DFT results

Cs2AuF (Pnma), (001) facet | r2SCAN+rVV10 | surface energy 0.2 J/m²
Ti3Ga2N2 (P-3m1), (0001) facet | r2SCAN | surface energy 0.7 J/m²
TiAl3 (I4/mmm), (118) facet | r2SCAN | surface energy 1.6 J/m²
AgTaO3 (Pnma), (101) facet | r2SCAN | surface energy 1.0 J/m²
ZnBeS2 (F-43m), (110) facet | r2SCAN | surface energy 0.5 J/m²
olivine LiMnPO4, (101) facet, alternative termination | r2SCAN+U | surface energy 1.1 J/m²
Ge3Te2O12 (P213), (111) facet | r2SCAN (remark: may be polar) | surface energy 0.9 J/m²
Na2MgSnSi4O12 (P2/c), (11-1) facet | r2SCAN | surface energy 1.1 J/m²